DFT results

orthorhombic TiSi2 (Cmcm), one S atom captured by the Ti monovacancy; RPBE on rescaled r2SCAN geometries (remark: not checked against measurements); log10 of the vacancies per host atom needed to trap half of the S (100 °C): -39.2; log10 of the vacancies per host atom needed to trap half of the S (400 °C): -21.9; log10 of the vacancies per host atom needed to trap half of the S (800 °C): -13.8
orthorhombic IrSi (Pnma), one S atom captured by the Si monovacancy; r2SCAN+rVV10 on rescaled r2SCAN geometries (remark: not checked against measurements); log10 of the vacancies per host atom needed to trap half of the S (100 °C): -64.5; log10 of the vacancies per host atom needed to trap half of the S (400 °C): -36.1; log10 of the vacancies per host atom needed to trap half of the S (800 °C): -23.0